DFT results

crystal & case & method & remark & result \\
\hline
an extra N atom in amorphous TaC & in one cell, at the highest saddle of the easiest endless path, with nearby atoms Ta 1.91, Ta 1.98, Ta 2.00 Å away, without zero-point energy & PBEsol on rescaled r²SCAN geometries & not checked against measurements; a cell of the glass isn't fully settled; the settled glass's own saddles weren't calculated, which makes the barrier unsure; the chain of hops may not join up in DFT; for H in metallic glasses such barriers are mostly above the measured ones; a learned potential made the glass & activation energy for permeation per atom relative to N2 gas 1.95 eV \\
additional S atom in a-MoN & not ZPE-corrected, mean across cells & DFT-r2SCAN & not checked against measurements; an unconverged hop may be higher; leaves out a cell with no converged saddle; for H in metallic glasses such barriers are mostly above the measured ones; a learned potential made the glass & permeation activation energy EP per atom relative to S2 gas in its triplet state 2.74 eV \\
an extra H atom in amorphous Ta50Si20N30 & in one cell, at the highest saddle of the easiest endless path, with nearby atoms Si 1.53, Ta 2.23, Ta 2.41 Å away, without zero-point energy & RPBE on rescaled r²SCAN geometries & not checked against measurements; for H in metallic glasses such barriers are mostly above the measured ones; a learned potential made the glass & activation energy for permeation per atom relative to H2 gas 1.06 eV; activation energy for diffusion 1.10 eV \\
additional N atom in a-W64B20N16 & not ZPE-corrected, mean across cells & DFT-r2SCAN & not checked against measurements; a cell of the glass isn't fully settled; the settled glass's own saddles weren't calculated, which makes the barrier unsure; exchange with the host's own atoms wasn't searched, and may be easier; for H in metallic glasses such barriers are mostly above the measured ones; a learned potential made the glass & activation energy for permeation per atom relative to N2 gas 1.32 eV \\
an extra O atom in amorphous Ti47N33O20 & in one cell, at the highest saddle of the easiest endless path, with nearby atoms Ti 1.79, Ti 2.11, Ti 2.13 Å away, without zero-point energy & RPBE on rescaled r²SCAN geometries & not checked against measurements; exchange with the host's own atoms wasn't searched, and may be easier; for H in metallic glasses such barriers are mostly above the measured ones; a learned potential made the glass & permeation activation energy EP per atom relative to O2 gas in its triplet state -1.40 eV; activation energy for diffusion 2.75 eV \\
additional B atom in a-Ta36Si14N50 & in one cell, at the highest saddle of the easiest endless path, with nearby atoms N 1.87, Si 1.96, Ta 2.07, Ta 2.11, Ta 2.19 Å away, without zero-point energy & DFT-r2SCAN & not checked against measurements; for H in metallic glasses such barriers are mostly above the measured ones; a learned potential made the glass & E_perm per atom vs. α-rhombohedral B 2.06 eV; activation energy for diffusion 2.18 eV \\
an extra F atom in amorphous W4N & in one cell, at the highest saddle of the easiest endless path, with nearby atoms W 2.05, W 2.07, W 2.50 Å away, without zero-point energy & RPBE on rescaled r²SCAN geometries & not checked against measurements; an unconverged hop may be higher; for H in metallic glasses such barriers are mostly above the measured ones; a learned potential made the glass & activation energy for permeation per atom relative to F2 gas 0.78 eV \\
an extra O atom in amorphous Ru80P20 & in one cell, at the highest saddle of the easiest endless path, with nearby atoms Ru 1.98, Ru 1.98, Ru 1.98, Ru 2.02, Ru 2.41 Å away, without zero-point energy & RPBE on rescaled r²SCAN geometries & not checked against measurements; for H in metallic glasses such barriers are mostly above the measured ones; a learned potential made the glass & permeation activation energy EP per atom relative to O2 gas in its triplet state 1.07 eV; activation energy for diffusion 1.41 eV \\
an extra F atom in amorphous Ta36Si14N50 & in one cell, at the highest saddle of the easiest endless path, with nearby atoms Si 2.05, Ta 2.23, Ta 2.23, N 2.27, Ta 2.57 Å away, without zero-point energy & PBEsol on rescaled r²SCAN geometries & not checked against measurements; a cell of the glass isn't fully settled; the settled glass's own saddles weren't calculated, which makes the barrier unsure; for H in metallic glasses such barriers are mostly above the measured ones; a learned potential made the glass & activation energy for permeation per atom relative to F2 gas -1.35 eV \\
an extra Cl atom in amorphous Ta50C25N25 & in one cell, at the highest saddle of the easiest endless path, with nearby atoms Ta 2.44, Ta 2.48, C 2.49, Ta 2.51, Ta 2.62, N 2.70, C 2.76, N 2.77, C 2.79, Ta 2.83, Ta 3.00 Å away, without zero-point energy & PBEsol on rescaled r²SCAN geometries & not checked against measurements; for H in metallic glasses such barriers are mostly above the measured ones; a learned potential made the glass & activation energy for permeation per atom relative to Cl2 gas 3.81 eV \\
an extra O atom in amorphous Cu50Zr50 & in one cell, at the highest saddle of the easiest endless path, with nearby atoms Zr 2.11, Zr 2.13, Cu 2.17, Zr 2.28, Zr 2.38 Å away, without zero-point energy & DFT-r2SCAN & not checked against measurements; for H in metallic glasses such barriers are mostly above the measured ones; a learned potential made the glass & permeation activation energy EP per atom relative to O2 gas in its triplet state -4.13 eV; activation energy for diffusion 1.75 eV \\
additional O atom in a-Ni50Ta50 & single cell, highest saddle of the easiest percolating path, neighbours Ni 1.94, Ta 1.98, Ta 2.00 Å, no ZPE & RPBE on rescaled r²SCAN geometries & not checked against measurements; for H in metallic glasses such barriers are mostly above the measured ones; a learned potential made the glass & permeation activation energy EP per atom relative to O2 gas in its triplet state -1.47 eV; activation energy for diffusion 1.78 eV \\